Simulation summary

## clean titanium (0001) surface, ordered monolayer of the thiol C12H26S (R-SH → RS* + ½ H2, R = dodecyl), surface density 4.49 molecules per nm², 1 in each cell
optB88-vdW on rev-vdW-DF2 geometries results
remark: not checked against measurements; r2SCAN+rVV10's magnetism here may be an artefact; without spin, though the layer may be magnetic
reaction energy per molecule relative to the uncoated surface and gas-phase molecules (negative = favorable): -4.08 eV

## clean iridium (111) surface, ordered monolayer of the thiol C6HF5S (R-SH → RS* + ½ H2, R = pentafluorophenyl), surface density 2.62 molecules per nm², 1 in each cell
rev-vdW-DF2 results
remark: this kind of calculation missed its lab check; a ring has leant over, and binds through its carbons
z_max(molecules) − z_max(uncoated surface), excluding H atoms: 4.8 angstrom

## polar orthorhombic (Pca21) HfO2 with Sc on 6.25% of the cation sites and V on 6.25% of the cation sites, stress-free, one quasi-random Hf28Sc2V2O64 cell, single domain, axis 1 the long one and 3 along the polarization as counted from fluorite
r2SCAN+rVV10 results
remark: not checked against measurements
second-order elastic constant C11: 244 GPa
second-order elastic constant C22: 363 GPa
second-order elastic constant C33: 371 GPa
second-order elastic constant C23: 107 GPa
second-order elastic constant C13: 59 GPa
second-order elastic constant C12: 80 GPa

## In-Ga-Zn oxide (amorphous, 1:1:4 metal atomic ratio), Zn atom (neighbours O at 1.83, 2.02, 2.07 and 2.07 Å; nearest metal Zn at 2.60 Å; 2.44 Å from the defect) at interstitial H (charge +1; as a hydroxyl; nearest metals Zn at 2.4 Å, Zn at 2.4 Å, Zn at 2.5 Å, Zn at 2.7 Å and In at 2.7 Å)
LAK on r2SCAN geometries results
remark: such values missed their lab check; a learned potential made the glass; the sign means little, as η is near 1
⁶⁷Zn NMR quadrupolar coupling parameter C_Q: 29.0 MHz
EFG tensor asymmetry: 0.95

## pristine Ru(0001), band of the umbrella of CH3 bonded to N (mixed with the antisymmetric deformation of CH3 bonded to Si; 2 modes per cell) at the reacting site after the step SiMe3* → SiMe2* + Me* (earlier: SiMe3(NMe2) dissociates at its bond to NMe2), supercell cross-section 1.0 nm²
r2SCAN+rVV10 results
remark: such values missed their lab check in r2SCAN+rVV10; the product may have lower forms
harmonic freq. (intensity-weighted avg.): 1440 1/cm
harmonic band position after H → D exchange: 1048 1/cm

## β-Si3N4(0001) functionalized with NH2 at 6.0/nm² and NH at 6.0/nm², band of the C-C stretch of C bonded to three C and Ru (mixed with the antisymmetric deformation of CH3 bonded to C; one mode per cell) at the reacting site after the step Ru(dmbd)(CO)3 → Ru(dmbd)(CO)2* + CO (dmbd = 2,3-dimethylbutadiene), supercell cross-section 1.5 nm²
rev-vdW-DF2 results
remark: the product may have lower forms
mean bond length ⟨r⟩ of the stretching bonds: 1.424 angstrom

## wurtzite AlN (P63mc), Y on Al's site next to a vacancy of Al, charge 0, spin 3/2, about Cs symmetry, nucleus: Al with 4 N at 1.87 to 1.89 Å, 1.87 Å from the atom with the most spin, mean of 2 alike
HSE06 hybrid DFT results
quadrupole coupling constant CQ(²⁷Al): -3.31 MHz
asymmetry parameter of the electric-field-gradient (EFG) tensor: 0.61
Voronoi atomic spin population ρ: 0.000 electrons
local s-channel spin population (PAW-sphere projection): -0.003 electrons
Np↑ − Np↓ in the atom's PAW sphere: -0.005 electrons
d contribution to the site's PAW-sphere spin magnetisation: 0.004 electrons

## a-Al2O3 on a-InGaZn4O7, O vacancy (charge 0; 1.4 Å into the amorphous InGaZn4O7 from the interface; nearest its centre are Zn at 1.7 Å, Zn at 1.8 Å and In at 2.2 Å) in a stack
PBEsol on HSE06 geometries results
remark: atoms' shifts narrowly missed their lab check; one small model of the interface
Zn 2p ΔBE due to the defect (initial state, single atom, r = 1.7 Å from the defect centre): 0.64 eV
Zn 2p ΔBE due to the defect (initial state, single atom, r = 1.8 Å from the defect centre): 0.47 eV
In 3d ΔBE due to the defect (initial state, single atom, r = 2.2 Å from the defect centre): 0.21 eV
In 3d ΔBE due to the defect (initial state, single atom, r = 2.3 Å from the defect centre): 0.26 eV
O 1s ΔBE due to the defect (initial state, single atom, r = 2.4 Å from the defect centre): 0.24 eV
O 1s ΔBE due to the defect (initial state, single atom, r = 2.8 Å from the defect centre): 0.02 eV

## hydroxylated monoclinic-phase HfO2 (-111), OH site density 2.3 per nm² terminal plus 2.3 per nm² bridging, reaction O-H* + O-Hf(OtBu)3* → (O)2Hf(OtBu)2* + tBuOH (later ligand exchange; following O-H* + Hf(OtBu)4 → O-Hf(OtBu)3* + tBuOH; the grafted Hf is bonded to two O of the surface), periodic surface cell, 1.31 nm²
HSE06-D3(BJ)//r2SCAN+rVV10 results
remark: not checked against measurements; may be largely strain
ΔE(ads. products), pre-desorption reaction energy: 1.26 eV

## hydroxylated α-cristobalite SiO2(101) (single silanols, 4.9 OH/nm²), reaction O-Zr(NEtMe)3* + H2 → O-ZrH(NEtMe)2* + HNEtMe (co-reactant's ligand exchange; following O-H* + Zr(NEtMe)4 → O-Zr(NEtMe)3* + HNEtMe; the grafted Zr is bonded to one O and one OH of the surface), slab area 1.63 nm² per cell
r2SCAN+rVV10 results
remark: this method missed its lab check on barriers; a barrierless path may exist
E_act (adsorbed reactants → TS): 0.97 eV
energy of the activated complex with the isolated reactants taken as zero: 0.88 eV
reverse activation barrier Ea,r with respect to the adsorbed products: 0.48 eV
largest energy rise from any state to any later state along the reaction coordinate, including product desorption: 1.46 eV

## baddeleyite (ZrO2), N substituting for O next to Ti substituting for Zr, charge 0, spin 1/2, on the O site with 3 Zr at a mean 2.09 Å, about C1 symmetry, nucleus: Zr with 6 O at 2.05 to 2.25 Å and 1 N at 2.18 Å, 2.18 Å from the atom with the most spin
DD-PBE0 on HSE06 geometries results
remark: hardly checked against measurements for such a metal; this charge is never the stable one; the isotropic part is numerically unsure by about 3 MHz; the isotropic part lacks core polarization
isotropic hyperfine parameter a for zirconium-91: 11.1 MHz

## In-Ga-Zn oxide (amorphous, 3:2:1 metal atomic ratio), O atom (bonded to 1 In and 3 Zn; 2.49 Å from the defect) at interstitial H (charge +1; as a hydroxyl; nearest metals Zn at 2.4 Å, In at 2.5 Å, Zn at 2.5 Å, Ga at 2.6 Å and Zn at 2.7 Å)
r2SCAN meta-GGA results
remark: such values missed their lab check; a learned potential made the glass; the sign means little, as η is near 1
¹⁷O quadrupolar coupling constant C_Q: -2.26 MHz
EFG tensor asymmetry: 0.95

## GaP:Be (F-43m, N_Be = 3.9×10²⁰ cm⁻³, 1.56% of Ga sites), periodic charge-neutral doping, pristine r2SCAN lattice constants, SOC not included
r2SCAN meta-GGA results
remark: the same calculation in HSE06 missed its lab check
optical effective mass of holes m*_opt: 0.446 m0
bare plasma frequency ωp: 1.09 eV

## a single H adatom on bare InP(110)
rev-vdW-DF2 results
remark: not checked against measurements
Ead, free-atom reference (negative for exothermic adsorption): -2.165 eV

## bare monoclinic WO3(001), ordered monolayer of the carboxylic acid C7HF5O2 (R-COOH → RCOO* + H*, R = pentafluorophenyl, H* on a surface anion), 3.69 molecules per nm², 2 per cell
optB88-vdW on rev-vdW-DF2 geometries results
remark: this kind of calculation missed its lab check; such changes were mostly too negative; protons moved, so the layer isn't quite the equation's product
change in work function after coating, taken as the vacuum-level step with band bending neglected: -0.99 eV

## gaseous SeMe(NHtBu), name: (tert-butylamido)(methyl)selenium
CCSD(T)//ωB97X-D3(BJ) results
remark: not checked against measurements; the ion is at best metastable
AIE: 7.40 eV
adiabatic electron affinity (AEA) with the anion as a loose complex of fragments: -0.06 eV
vertical photodetachment energy of the anion (loosely associated fragments): 2.28 eV